| Formula | Space group | System | Method | Remark | Calculated band gap Eg [eV] |
|---|---|---|---|---|---|
| NiCoGe2 | #31 | - | PW91 | - | 0.00 |
| FeSe | #194 | -0.75% [1-100] uniaxial strain | LDA | - | 0.00 |
| AlBNSb | #187 | - | LDA | doubtful: the gap is so narrow that the bands may be crossed or inverted | 0.02 |
| GaAuMg | #189 | (11-20) in-plane biaxial strain of +1% | GGA-PBEsol | - | 0.00 |
| ordered FeS0.5Se0.5 | #11 | - | GGA-PBE | - | 0.00 |
| PbHfSr2O6 | #87 | - | GGA-PBE | - | 2.15 |
| InGaAsSb | Pmm2 | - | HSE | doubtful: the step to a band edge, which was taken from another method's bands, may not hold here | 0.00 |
| Al2NP | P-6m2 | - | r2SCAN+D3(BJ) | doubtful: so small a gap may close between the k-points | 0.04 |